{"compound": "Mo6AlIn", "space_group": "#200", "system": "on the lattice of Nb6AlIn", "method": "PBE", "density of states within about 0.2 eV of the Fermi level [states/eV per atom]": 0.647}
{"compound": "In6SbAs5", "space_group": "P3m1", "method": "r2SCAN", "formation energy [eV per atom]": -0.36}